{"formula": "Pca2_1 HfO2 (100) slab in vacuum (6 cation layers)", "case": "polarization along c, 1×2 supercell of 51 Å², unpassivated, 1 Ta on Hf sites and 1 N on O sites, dopants in the first subsurface cation layer", "xc": "LDA on r2SCAN+rVV10 geometries", "remark": "the same calculation in r2SCAN+rVV10 missed its lab check; the doped film is only metastable; the doped film is only metastable with the dopants in the middle", "Ta segregation energy relative to the central layer of the film, negative for favorable segregation [eV per Ta]": -0.210}